Simulation summary

| Formula | Symmetry | Functional | Remark | Total magnetic moment per atom [μ_B/atom] |
|---|---|---|---|---|
| Tl2MnCr2O6 | P21/c | r2SCAN+rVV10 | the magnetic order is undecided | 0.00 |
| cubic Laves phase CaRh2 | - | DFT (PBE) | - | 0.00 |
| SrFeO2F | P4/mmm | r2SCAN meta-GGA | - | 0.00 |
| LiLa(SO4)2 | P-3m1 | r2SCAN meta-GGA | - | 0.00 |
| RbWSbO6 | Ima2 | r2SCAN meta-GGA | - | 0.00 |
| Hf3Pt15Sn2 | P4/mmm | DFT (PBE) | - | 0.00 |
| MnSbO4 | P21/c | r2SCAN+U | - | 0.00 |
| Ta5Ga3 | I4/mcm | r2SCAN meta-GGA | - | 0.00 |
| CaFeCrO4 | Imma | DFT (PBE) | - | 0.29 |
| BaNH | I4mm | r2SCAN+rVV10 | - | 0.00 |
| Cs4Sn3Br12 | R3m | r2SCAN+rVV10 | - | 0.00 |
| Sr3Fe2O4Cl2 | I4/mmm | r2SCAN+rVV10 | - | 0.00 |
| LiBeBN2 | Cccm | r2SCANh | - | 0.00 |
| Na2AgTaS4 | I-4 | r2SCAN+rVV10 | - | 0.00 |
| LiY2B6 | P2/m | r2SCAN meta-GGA | - | 0.00 |
| LiTiO2 | Fddd | r2SCAN+U | - | 0.00 |
| Hf5Ga3 | P63/mcm | DFT (PBE) | - | 0.00 |
| BaMgSe2 | R-3m | r2SCAN+rVV10 | - | 0.00 |
| SrLaO2I | Cmcm | r2SCAN+rVV10 | - | 0.00 |
| FeS2O6F2 | C2 | B3LYP | - | 0.00 |
| LiV2Se4 | C2/m | r2SCAN meta-GGA | - | 0.43 |
| Cu3TaTe4 | P-43m | r2SCAN+rVV10 | - | 0.00 |
| LaIrC | P213 | DFT (PBE) | - | 0.00 |
| LiEuF3 | P63/mmc | r2SCAN+rVV10 | the magnetic order is undecided | 1.40 |
| LuMnF6 | C2/c | r2SCAN+U | the magnetic order is undecided | 0.50 |
| Pd6Sn2As | P-62m | r2SCAN meta-GGA | - | 0.00 |
| Cs2ZrI6 | Fm-3m | r2SCAN meta-GGA | - | 0.00 |
| Rb2LiNbS4 | Fddd | r2SCAN+rVV10 | - | 0.00 |
| MgNiMn2F8 | P2 | DFT (PBE) | - | 0.67 |
| K2Mn2V9O17 | P21/m | r2SCAN+U | the magnetic order is undecided | 0.23 |
| Tl2Hg3S4 | R3m | DFT (PBEsol) | - | 0.00 |
| rock-salt LaAs | Fm-3m | BEEF-vdW | - | 0.00 |